formula & space group & case & functional & hole mass (harmonic mean over directions) [m_e] \\
\hline
GeSi2N4 & Pm, no. 6 & -1% [001] uniaxial strain & AM05 & 1.191 \\